DFT results

Hg2CdTe2S (#36), Cd_{i} center
functional: r2SCAN+rVV10
remark: with one Hg atom pushed out of its site, with the framework broken
binding energy of one added Cd atom: -0.32 eV

Gd2Si2O7 (#14), Cd_{i} center
functional: r2SCAN
binding energy of one added Cd atom: -5.31 eV
volume that one added Cd atom takes up: 40.3 Å³
change of the cell's net moment with one Cd atom added: 0.00 μB

AlN, Cd_{i} center
functional: r2SCAN
remark: with the framework broken
binding energy of one added Cd atom: -10.62 eV

Hg3BeSe4 (#121), Cd_{i} center
functional: r2SCAN+rVV10
remark: with one Hg atom pushed out of its site, may include the filling of a band, with the framework broken
binding energy of one added Cd atom: -1.00 eV

Zr4N5 (C2/m), interstitial Cd
functional: r2SCAN
remark: with one Zr atom pushed out of its site, with the framework broken
binding energy of one added Cd atom: -1.90 eV